[Tersoff (force field)] SiGe (Cmc21): mixing energy relative to Si and Ge in the P63/mmc structure = 8.960 meV/atom